Simulation summary

Nb-Al compound Nb3Al4 (Immm) / SCAN / density of states within about 0.2 eV of the Fermi level: 0.502 states/eV per atom
Zr5TeS3 (Cm) / r²SCAN / density of states within about 0.2 eV of the Fermi level: 0.622 states/eV per atom
Mg-La-Pt-Pd compound Mg3La3Pt2Pd (P-62m), +1% biaxial strain in the (0001) plane / PBEsol+SOC / density of states within about 0.2 eV of the Fermi level: 0.752 states/eV per atom
Sc-Zr-Bi compound ScZrBi (I4/mmm), -3% biaxial strain in the (110) plane / revTPSS / density of states within about 0.2 eV of the Fermi level: 1.027 states/eV per atom
CrCo2Te4 (chromium cobalt telluride) (C2/m) / BLYP / density of states within about 0.2 eV of the Fermi level: 0.661 states/eV per atom / spin polarisation near the Fermi level: 7.73 % / largest spin moment on one atom: 2.782 μB
RuSi (P4/nmm) / rSCAN / density of states within about 0.2 eV of the Fermi level: 0.449 states/eV per atom / mean Fermi velocity: 4.101 10⁵ m/s
Mg3Cu3P4 (magnesium copper phosphide) (P-43m) / r²SCAN / density of states within about 0.2 eV of the Fermi level: 0.502 states/eV per atom
ScPdLiAl (I-4m2) / HSE / density of states within about 0.2 eV of the Fermi level: 0.581 states/eV per atom / mean Fermi velocity: 4.306 10⁵ m/s / shear modulus (Hill average): 47.18 GPa / Young's modulus (Hill average): 121.5 GPa / elastic constant C11: 138.9 GPa / elastic constant C12: 73.96 GPa
BaYPdNiO5 (P4mm), at 5 GPa / r²SCAN / density of states within about 0.2 eV of the Fermi level: 0.259 states/eV per atom
Cs2AgGeBr5Cl (I4mm), on the lattice of Cs2AgPbBr5Cl / HSE03 / density of states within about 0.2 eV of the Fermi level: 0.176 states/eV per atom
Mo-Rh-Sn compound MoRh6Sn (P4/mmm), -1% biaxial strain in the (001) plane / GGA-PBEsol / density of states within about 0.2 eV of the Fermi level: 0.616 states/eV per atom / energy relative to the unstrained cell: 3.884 meV/atom / mean in-plane stress, positive in tension: -4.345 GPa
yttrium monocarbide (YC) (P63/mmc) / GGA-PBEsol / density of states within about 0.2 eV of the Fermi level: 1.044 states/eV per atom / mean Fermi velocity: 3.035 10⁵ m/s / energy relative to the Cmcm structure: 378.1 meV/atom